DFT results

r2SCAN ΔSCF on r2SCAN+rVV10 geometries run on a-InGaZnO4 functionalized with OH at 6.9 groups/nm², surface Zn atom (bonded to 3 O, and to O of the adsorbate; 0.9 Å below the adsorbate-free surface's top heavy atom) beside the adsorbed product of the step O-AlMeCl* + H2O → O-AlCl(OH)* + CH4 (earlier: AlMe2Cl monomer binds at O-H and loses Me as CH4), surface concentration Γ = 0.86 nm⁻² (remark: its lab check passed, but had no case like this; one small patch, and a learned potential made the glass; the surface is metastable, as it has a lower form; the product may have lower forms) finished: core-level Zn 2p3/2 binding-energy shift (relative to the substrate's own line) = 0.66 eV, initial-state part of the Zn 2p3/2 shift (relative to the substrate's own line) = 0.33 eV, final-state (screening) part of the Zn 2p3/2 shift (relative to the substrate's own line) = 0.33 eV
r2SCAN + transition-state theory with r2SCAN vibrations run on Al3 Ni5 (Cmmm), aluminum self-interstitial, with lattice parameters ordered a < b (remark: this method missed its lab check on diffusion in compounds; its lowest form is Al on Ni's site plus Ni interstitial; a lower path may exist) finished: log10 of the defect's own diffusion coefficient in cm²/s at 300 °C (along a) = -10.4
r2SCAN+rVV10 run on aminated monoclinic HfO2(001) with bridging NH2 at 3.8 per nm² and bridging OH at 3.8 per nm², etch step *Hf + *OH + HBr(g) → *Hf-Br + H2O(g) (HBr turning OH into H2O), lateral cell area of 1.06 nm² (remark: not checked against measurements; a lower path may exist; other bonds change too; the surface is metastable, as it has a lower form) finished: reverse barrier (from the adsorbed products) = 1.27 eV, overall barrier (largest rise from any state to a later one, desorption included) = 2.31 eV
PBEsol ΔSCF on r2SCAN+rVV10 geometries run on uncovered (0001) face of ruthenium, surface Ru atom (bonded to 9 Ru, and to N of the adsorbate; 0.1 Å above the adsorbate-free surface's top heavy atom; one of 3 alike) beside intact adsorbed SiH(NMe2)3, surface concentration Γ = 0.99 nm⁻² (remark: its lab check passed, but had no case like this; at best metastable, as a reacted form is lower) finished: core-level Ru 3d5/2 binding energy (from the Fermi level, calibrated to one measured line) = 279.85 eV, core-level Ru 3d5/2 binding-energy shift (relative to the substrate's own line) = -0.15 eV
G0W0@r2SCAN on r2SCAN+rVV10 geometries run on w-ZnO, (0001) film, biaxial in-plane strain of 0% (remark: the same calculation in HSE06 missed its lab check; an electronic state is unsure) finished: calculated band gap = 3.09 eV
DLPNO-CCSD(T)/CBS//B3LYP-D4 plus ωB97M-V/SMD solvation with no outer waters run on solution-phase equilibrium C2H4NO2⁻ + [Pt(H2O)4]²⁺ ⇌ [Pt(C2H4NO2)(H2O)2]⁺ + 2 H2O (solvent: water), ligand, in any protonation state: glycinate (remark: the same calculation in ωB97M-V/SMD missed its lab check; the method's mean absolute error on like measurements is 9.5 log units) finished: log10 of the binding constant at 25 °C = 34.0
r2SCAN+rVV10 run on (10-10) surface of α (corundum, R-3c) Al2O3, with water at a chemical potential of -1.0 eV from a free molecule's energy at 0 K, lowest termination found (remark: not checked against measurements) finished: water coverage = 9.7 H2O per nm²
HISS run on interstitial H in non-crystalline In-Zn oxide of metal ratio In:Zn = 1:1, simulation cell of 162 atoms, sample ID 1 (remark: a learned potential made the glass; not checked against measurements) finished: transition level below conduction band (+1/-1, between each charge's most stable site, counting only the hydride at -1) = -0.72 eV, transition level below conduction band (+1/-1, between each charge's most stable site) = -0.06 eV